[r²SCAN+rVV10] ZrCl₄* on hexagonal La₂O₃(0001) hydroxylated to 10.0 OH per nm², 0.83 intact molecules per nm² (remark: one of several forms of this termination; the surface is metastable, as it has a lower form; a bond of the surface opens): shortest Cl-La bond length between adsorbate and surface = 3.11 Å, shortest Zr-O bond length between adsorbate and surface = 1.97 Å, shortest H-bond distance r(H···Cl), surface O-H donor = 2.15 Å, maximum adsorption-induced Zr–Cl bond length change = 0.275 Å